Simulation summary

non-crystalline Ta$_{0.56}$Pb$_{0.29}$Ti$_{0.08}$Ge$_{0.07}$O$_{1.99}$ by r2SCAN+rVV10 (remark: a learned potential made the glass; this method failed its lab check; its conductivities tend to be low) => Allen-Feldman thermal conductivity at 300 K 0.551 W/(m K), thermal diffusivity at 300 K 0.263 mm²/s
non-crystalline Si–C (86 at.% Si and 14 at.% C, ρ = 2.503 g/cm³) by r2SCAN+rVV10 (remark: a learned potential made the glass; this method failed its lab check; its conductivities tend to be low) => Allen-Feldman thermal conductivity at 300 K 0.752 W/(m K), thermal diffusivity at 300 K 0.411 mm²/s
amorphous Si67La33 oxynitride with 55% N by r2SCAN+rVV10 (remark: a learned potential made the glass; this method failed its lab check; its conductivities tend to be low) => Allen-Feldman thermal conductivity at 300 K 0.737 W/(m K), thermal diffusivity at 300 K 0.371 mm²/s
non-crystalline Hf$_{0.38}$Ba$_{0.37}$Zr$_{0.25}$O$_{1.63}$ by r2SCAN+rVV10 (remark: a learned potential made the glass; this method failed its lab check; its conductivities tend to be low) => Allen-Feldman thermal conductivity at 300 K 0.598 W/(m K), thermal diffusivity at 300 K 0.289 mm²/s
amorphous Si53Al47 oxynitride with 37% N by r2SCAN+rVV10 (remark: a learned potential made the glass; this method failed its lab check; its conductivities tend to be low) => Allen-Feldman thermal conductivity at 300 K 1.26 W/(m K), thermal diffusivity at 300 K 0.579 mm²/s
amorphous Ge36Se64 by r2SCAN+rVV10 (remark: a learned potential made the glass; this method failed its lab check; its conductivities tend to be low) => Allen-Feldman thermal conductivity at 300 K 0.164 W/(m K), thermal diffusivity at 300 K 0.127 mm²/s
amorphous N52Si48 at 2.539 g/cm³ by r2SCAN+rVV10 (remark: a learned potential made the glass; this method failed its lab check; its conductivities tend to be low) => Allen-Feldman thermal conductivity at 300 K 1.07 W/(m K), thermal diffusivity at 300 K 0.591 mm²/s
non-crystalline Zn$_{0.7}$Zr$_{0.3}$O$_{1.3}$ by r2SCAN+rVV10 (remark: a learned potential made the glass; this method failed its lab check; its conductivities tend to be low) => Allen-Feldman thermal conductivity at 300 K 0.896 W/(m K), thermal diffusivity at 300 K 0.335 mm²/s
non-crystalline Bi$_{0.16}$Nb$_{0.15}$Te$_{0.69}$O$_{1.995}$ by r2SCAN+rVV10 (remark: a learned potential made the glass; this method failed its lab check; its conductivities tend to be low) => Allen-Feldman thermal conductivity at 300 K 0.528 W/(m K), thermal diffusivity at 300 K 0.255 mm²/s
amorphous Si63La37 oxynitride with 60% N by r2SCAN+rVV10 (remark: a learned potential made the glass; this method failed its lab check; its conductivities tend to be low) => Allen-Feldman thermal conductivity at 300 K 0.731 W/(m K), thermal diffusivity at 300 K 0.368 mm²/s
non-crystalline B-Si-C-H (30 at.% Si, 21 at.% C and 7 at.% H, balance B, ρ = 2.500 g/cm³) by r2SCAN+rVV10 (remark: a learned potential made the glass; this method failed its lab check; its conductivities tend to be low) => Allen-Feldman thermal conductivity at 300 K 1.07 W/(m K), thermal diffusivity at 300 K 0.473 mm²/s
non-crystalline Sb$_{0.15}$Te$_{0.65}$S$_{0.2}$ by r2SCAN+rVV10 (remark: a learned potential made the glass; this method failed its lab check; its conductivities tend to be low) => Allen-Feldman thermal conductivity at 300 K 0.147 W/(m K), thermal diffusivity at 300 K 0.123 mm²/s
amorphous Si86B14 oxide by r2SCAN+rVV10 (remark: a learned potential made the glass; this method failed its lab check; its conductivities tend to be low) => Allen-Feldman thermal conductivity at 300 K 0.876 W/(m K), thermal diffusivity at 300 K 0.541 mm²/s
amorphous As39Ge9Se52 by r2SCAN+rVV10 (remark: a learned potential made the glass; this method failed its lab check; its conductivities tend to be low) => Allen-Feldman thermal conductivity at 300 K 0.148 W/(m K), thermal diffusivity at 300 K 0.109 mm²/s
amorphous Sc46Al33La21 oxide by r2SCAN+rVV10 (remark: a learned potential made the glass; this method failed its lab check; its conductivities tend to be low) => Allen-Feldman thermal conductivity at 300 K 1.02 W/(m K), thermal diffusivity at 300 K 0.424 mm²/s
non-crystalline Ge$_{0.06}$Te$_{0.37}$Se$_{0.57}$ by r2SCAN+rVV10 (remark: a learned potential made the glass; this method failed its lab check; its conductivities tend to be low) => Allen-Feldman thermal conductivity at 300 K 0.138 W/(m K), thermal diffusivity at 300 K 0.112 mm²/s